compound  symmetry  theory  result
Mg3B4O  P-3m1  r²SCAN  bulk modulus B0 155 GPa
MoO3  Pmc21  r2SCAN+rVV10  net magnetization 0.00 μB per atom